First-principles data

F-terminated m-HfO2(-111) (18.3 F nm⁻²), N atom (bonded to 2 C and Hf, and to Hf of the surface) of intact adsorbed HfCp(NMe2)3, coverage = 0.76/nm2 by r2SCAN ΔSCF on r2SCAN+rVV10 geometries (remark: its lab check passed, but had no case like this; the surface is metastable, as it has a lower form; a bond of the surface opens) -> N 1s core-level binding energy (CLBE, from the surface's pre-adsorption vacuum level, aligned to one measured peak) 405.78 eV